Computed values

Formula; Case; Theory; Remark; Result
V_O near the a-Al2O3/a-In3GaZn2O8 interface; at a depth of 3.9 Å in amorphous In3GaZn2O8 from interface 1, with 1 Ga, 2 In and 1 Zn nearest neighbors; HSE; "one site in one model; one charge is only metastable; the defect moves or rebonds away from this site; not converged with the cell's size; a charge may be bound only by the small cell; a lower structure may be missing; this method missed its lab check; includes rebonding"; "Franck–Condon (vertical) transition level from charge +1 to +2, above E_v of a-In3GaZn2O8 1.14 eV; offset ΔQ of the potential energy minima in the configuration coordinate diagram, +2/+1 35.3 amu^½ Å"
interstitial O near the a-HfO2/a-In3GaZn2O8 interface; 0.9 Å into the amorphous HfO2 from interface 1, bonded to 2 Hf + 1 O at charge +1, bonded to 1 Hf + 1 In + 1 Zn at charge -2; HSE; "one site in one model; this method missed its lab check; includes rebonding"; "Franck–Condon (vertical) transition level from charge +1 to 0, above E_v of a-In3GaZn2O8 2.72 eV; lattice relaxation energy following the vertical +1 → 0 transition 1.61 eV; Franck–Condon (vertical) transition level from charge 0 to +1, above E_v of a-In3GaZn2O8 -0.34 eV; lattice relaxation energy following the vertical 0 → +1 transition 1.45 eV; offset ΔQ of the potential energy minima in the configuration coordinate diagram, +1/0 7.1 amu^½ Å"